First-principles data

With PBE+U, we obtain for Eu₃Nd₄Hg₃ (P6₃mc, no. 186) an E_f of -0.29 eV atom⁻¹.
With r²SCAN, we obtain for Zn3MnO4 (Pmmm) an E_f of -1.61 eV atom⁻¹.
Calculations on Ti₂MnNi₂CoAl₂ (P4̄m2, no. 115) with LDA (remark: doubtful: it includes the strain energy of another functional's geometry) yield an E_f of -0.58 eV atom⁻¹.
Calculations on NbMo₅Ir₂ (P4̄m2, no. 115) with PBEsol yield an E_f of -0.16 eV atom⁻¹.